Simulation summary

Task: estimate the DFT (r2SCAN) result for Co6 Nb6 Ta1 in R-3m ((10-10) biaxial strain, ε = -0.75%).
Answer: unit-cell parameter c 25.64 Å, density 9.997 g cm⁻³, mean NN distance 2.513 Å, minimum first-shell distance around Ta 2.486 Å, d_max from Ta to its first coordination shell 2.490 Å and strain perpendicular to the (10-10) plane 0.549 %

Task: estimate the DFT (r2SCAN) result for P1 Sc5 Se4 in I4/m (under uniaxial strain of +1.6% in the [100] direction).
Answer: unit-cell parameter c 5.417 Å, density 4.647 g cm⁻³, mean NN distance 2.620 Å, minimum first-shell distance around Sc 2.523 Å, d_max from Sc to its first coordination shell 2.963 Å and average strain perpendicular to the loading direction -0.316 %

Q: What does hybrid DFT (HSE06) give for caesium hexafluorobromate (CsBrF₆) in R-3m?
A: The unit-cell parameter c is 16.05 Å, the density is 3.406 g cm⁻³ and the mean NN distance is 2.048 Å.

Q: What does DFT (r2SCAN) give for Ag4 La1 O4 Y3 in I4mm ((100) biaxial strain, ε = -1%)?
A: The unit-cell parameter c is 14.96 Å, the density is 6.635 g cm⁻³, the mean NN distance is 2.444 Å, the minimum first-shell distance around Y is 2.215 Å, the d_max from Y to its first coordination shell is 2.216 Å and the strain perpendicular to the (100) plane is 0.457 %.

Q: What does hybrid DFT (HSE06) give for Co4 P4 S1 Se3 in R3 ((11-20) biaxial strain, ε = +3%)?
A: The unit-cell parameter c is 9.866 Å, the density is 5.927 g cm⁻³, the mean NN distance is 2.260 Å, the minimum first-shell distance around Se is 2.269 Å, the d_max from Se to its first coordination shell is 2.418 Å and the strain perpendicular to the (11-20) plane is -1.149 %.

Q: What does DFT (r2SCAN) give for Y3MoO6 in R-3 (+3% biaxial strain in the (10-10) plane) (remark: doubtful: a missing or small moment may come from starting with too little spin, or none)?
A: The unit-cell parameter c is 9.699 Å, the density is 5.645 g cm⁻³, the mean NN distance is 2.137 Å, the minimum first-shell distance around Mo is 1.929 Å, the d_max from Mo to its first coordination shell is 2.229 Å and the strain perpendicular to the (10-10) plane is -3.387 %.

Q: What does hybrid DFT (HSE06) give for Co2 I1 Li1 O6 in R3 ((10-10) biaxial strain, ε = -0.75%)?
A: The unit-cell parameter c is 12.74 Å, the density is 5.982 g cm⁻³, the mean NN distance is 1.929 Å, the minimum first-shell distance around Li is 2.133 Å, the d_max from Li to its first coordination shell is 2.207 Å and the strain perpendicular to the (10-10) plane is 0.580 %.

Q: What does r2SCAN+D3(BJ) give for Nb1 O5 V1 in P4/nmm (under uniaxial strain of +0.75% in the [100] direction)?
A: The unit-cell parameter c is 3.982 Å, the density is 4.058 g cm⁻³, the mean NN distance is 1.780 Å, the minimum first-shell distance around V is 1.610 Å, the d_max from V to its first coordination shell is 1.610 Å and the average strain perpendicular to the loading direction is -0.382 %.

Q: What does DFT (r2SCAN) give for Ge5 Se1 Sn1 Te5 in Cm (under uniaxial strain of +3% in the [001] direction)?
A: The unit-cell parameter c is 7.487 Å.

Q: What does rVV10 give for urea phase IV (CH₄N₂O) (pressurized to 2 GPa)?
A: The unit-cell parameter c is 4.662 Å, the density is 1.694 g cm⁻³, the mean NN distance is 1.084 Å, the minimum first-shell distance around N is 1.020 Å and the d_max from N to its first coordination shell is 1.020 Å.

Q: What does hybrid DFT (HSE06) give for TlCu2InCl6 in R-3 (-1.5% uniaxial strain along [11-20])?
A: The unit-cell parameter c is 22.00 Å, the density is 3.836 g cm⁻³, the mean NN distance is 2.383 Å, the minimum first-shell distance around Cl is 2.252 Å, the d_max from Cl to its first coordination shell is 2.263 Å and the average strain perpendicular to the loading direction is 0.754 %.

Task: estimate the HSE06+D3 result for CO2 in R-3m (at 1 GPa) (remark: doubtful: two programs disagree under rVV10).
Answer: unit-cell parameter c 5.297 Å and volumetric change -10.40 %